DFT results

TbSnGe (Cmcm) by DFT (r2SCAN) -> rms Fermi velocity 0.78 ×10⁶ m/s, logarithmic average phonon frequency ω_log 12 meV, coupling-weighted RMS phonon energy 14 meV, product λ⟨ω²⟩ of electron-phonon coupling strength and mean-square phonon energy 94 meV², phonon energy at 50% of the integrated e-ph coupling strength λ 13 meV, ħω_max 25 meV
Zn₂SnSiN₄ (I4̄), electron carriers by HSE06 + spin-orbit coupling -> Seebeck coefficient α for a doping density of 1e+18/cm³ at 900 K -454 uV/K, Seebeck coefficient α for a doping density of 1e+19/cm³ at 900 K -261 uV/K, Seebeck coefficient α for a doping density of 1e+20/cm³ at 900 K -100 uV/K